DFT results

formula & symmetry & theory & lattice constant a [Å] & lattice constant b [Å] & lattice constant c [Å] & β of the conventional cell [°] \\
\hline
Sb2SSeI2 & P2_1/m & PBE+D3(BJ) & 8.529 & 4.083 & 10.26 & 91.03 \\